First-principles data

| crystal | symmetry | system | theory | remark | result |
|---|---|---|---|---|---|
| β-trisilicon tetranitride | - | germanium at the silicon position adjacent to a vacant nitrogen site, charge 0, spin 1/2, on the N site with 3 Si at a mean 1.73 Å, about Cs symmetry, nucleus: N with 2 Si at 1.72 Å and 1 Ge at 1.95 Å, 3.02 Å from the atom with the most spin | r2SCAN on HSE06 geometries | - | ¹⁴N quadrupole coupling constant e²qQ/h -2.78 MHz; site spin magnetisation (Voronoi-cell integration) 0.041 electrons |
| Si2N2O | Cmc21 | interstitial H next to interstitial H, charge +1, spin 1/2, about C1 symmetry, nucleus: N with 1 H at 1.06 Å and 3 Si at 1.82 to 1.84 Å, 2.55 Å from the atom with the most spin | r2SCAN on HSE06 geometries | this charge is never the stable one | ¹⁴N quadrupole coupling constant e²qQ/h 1.30 MHz; site spin magnetisation (Voronoi-cell integration) 0.057 electrons |
| AlN (aluminium nitride) | - | vacant nitrogen site, charge -2, spin 1/2, about Cs symmetry, nucleus: N with 4 Al at 1.87 to 2.02 Å, 2.02 Å from the atom with the most spin, mean of 2 alike | DD-PBE0 on HSE06 geometries | the sign means little, as η is near 1 | ¹⁴N quadrupole coupling constant e²qQ/h -0.40 MHz |
| wurtzite GaN | P63mc | As on N's site, charge +1, spin 1/2, about C1 symmetry, nucleus: N with 4 Ga at 1.91 to 1.97 Å, 3.23 Å from the atom with the most spin | r2SCAN on HSE06 geometries | - | ¹⁴N quadrupole coupling constant e²qQ/h -0.40 MHz; site spin magnetisation (Voronoi-cell integration) 0.092 electrons |
| BN (boron nitride) | F-43m | vacant boron site, charge 0, spin 3/2, about Td symmetry, nucleus: N with 3 B at 1.52 Å, with the most spin, mean of 4 alike | r2SCAN on HSE06 geometries | - | ¹⁴N quadrupole coupling constant e²qQ/h 1.99 MHz; site spin magnetisation (Voronoi-cell integration) 0.591 electrons |
| corundum (aluminium oxide) | - | nitrogen at the oxygen position, charge 0, spin 1/2, about C2 symmetry, nucleus: N with 4 Al at 1.89 to 2.02 Å, part of the defect and with the most spin | r2SCAN on HSE06 geometries | - | ¹⁴N quadrupole coupling constant e²qQ/h 6.11 MHz; site spin magnetisation (Voronoi-cell integration) 0.803 electrons |